1. tetragonal Ir₂RhZn in I4̄m2: SevenNet-0 (machine-learned potential) (remark: without LO-TO splitting) top optical phonon 193 cm-1